DFT results

Formula & Case & Functional & Remark & Result \\
\hline
interfacial Sc_Ni in NiSi$_2$(110)/Si(110) & at a coverage of 1.59 × 10¹⁴ atoms cm⁻² & HSE06 & another sort of site lies lower; a lone dopant may differ; an idealized interface; the same calculation in r2SCAN failed its lab check & relative energy when substituting for Ni in the first NiSi$_2$ atomic layer (main interface site = 0) 0.00 eV; relative energy when substituting for Si in the first NiSi$_2$ atomic layer (main interface site = 0) -1.87 eV; relative energy (Ni site in bulk-like NiSi$_2$ vs. main interface site) 1.29 eV \\
(0001)-oriented Er$_3$Si$_5$ contact on (111)-oriented silicon, with gallium substituted for silicon at the interface & at a coverage of 1.3 × 10¹⁴ atoms cm⁻² & r2SCAN & a nearly equal site gives another shift; an idealized interface; this method failed its lab check & relative energy (Si site in the 2nd atomic layer of Er$_3$Si$_5$ vs. main interface site) 0.07 eV; relative energy (Si site in bulk-like Er$_3$Si$_5$ vs. main interface site) -0.08 eV \\
GeO$_2$/Ge(001) interface containing F interstitials & at a coverage of 1.55 × 10¹⁴ atoms cm⁻² & r2SCAN & a nearly equal site gives another shift; energies inside the insulator are largely the cost of charging the slab; a lone dopant may differ; an idealized interface; this method failed its lab check & energy of an interstitial in bulk Ge relative to the main interface site 0.94 eV; energy at an interstitial site in the interface with respect to the main interfacial site 0.00 eV; relative energy (O site in bulk-like GeO$_2$ vs. main interface site) 1.23 eV; energy change on moving from the main interface site to an interstitial site in the interior of GeO$_2$ 1.78 eV \\
Mg_Al or Mg_Ga at the AlN/GaN(0001) interface & at a coverage of 2.85 × 10¹⁴ atoms cm⁻² & HSE06 & - & relative energy (Ga site in bulk-like GaN vs. main interface site) 0.06 eV; relative energy when substituting for Ga in the first GaN atomic layer (main interface site = 0) 0.00 eV; relative energy (Al site in bulk-like AlN vs. main interface site) 0.23 eV \\
As_Ge or As_Si at the SiO$_2$/Si$_{0.5}$Ge$_{0.5}$(001) interface & at a coverage of 1.62 × 10¹⁴ atoms cm⁻² & HSE06 & energies inside the oxide are probably several eV too high; an idealized interface; this method failed its lab check & relative energy (Ge site in bulk-like Si$_{0.5}$Ge$_{0.5}$ vs. main interface site) 0.03 eV; relative energy (Ge site in the 2nd atomic layer of Si$_{0.5}$Ge$_{0.5}$ vs. main interface site) 0.00 eV; relative energy (Si site in bulk-like SiO$_2$ vs. main interface site) 6.10 eV \\
(010)-oriented ScSi contact on (001)-oriented silicon, with germanium substituted for silicon at the interface & at a coverage of 1.69 × 10¹⁴ atoms cm⁻² & r2SCAN & an idealized interface; this method failed its lab check & total energy with the impurity replacing Si in the interior of Si minus that with it at the main interface site 0.16 eV; energy change on moving the dopant from the main interface site to the Si lattice site in the seventh atomic layer on the Si side 0.16 eV; energy at the substitutional site in the third Si atomic layer relative to the main interface site 0.21 eV; site energy when replacing a host atom in the second silicon atomic layer, with the main interface site taken as zero 0.20 eV; energy difference ΔE for Si-site substitution in the first Si atomic layer, measured from the main interface site 0.00 eV; energy on the Si site in the third ScSi atomic layer relative to the main interface site 0.08 eV \\
Y_Ti substitutional defect at the Si$_{0.5}$Ge$_{0.5}$(001)/C49-TiSi$_2$(010) interface & at a coverage of 1.62 × 10¹⁴ atoms cm⁻² & HSE06 & an idealized interface; the same calculation in r2SCAN failed its lab check & substitutional impurity energy on the Ti site in the second atomic layer of C49-TiSi$_2$, relative to the main interface site -0.01 eV; E(X_Ti, bulk C49-TiSi$_2$) − E(main interface site) 1.44 eV \\
Al in place of Si at the interface of Er3Si5(0001) on Si(111) & 1.3×10¹⁴ per cm² & HSE06 & an idealized interface; the same calculation in r2SCAN failed its lab check & total energy with the impurity replacing Si in the interior of Si minus that with it at the main interface site 1.10 eV; energy at the substitutional site in the third Si atomic layer relative to the main interface site 0.46 eV; site energy when replacing a host atom in the second silicon atomic layer, with the main interface site taken as zero 0.00 eV; relative energy (Si site in the 2nd atomic layer of Er$_3$Si$_5$ vs. main interface site) 0.09 eV; relative energy (Si site in bulk-like Er$_3$Si$_5$ vs. main interface site) -0.10 eV \\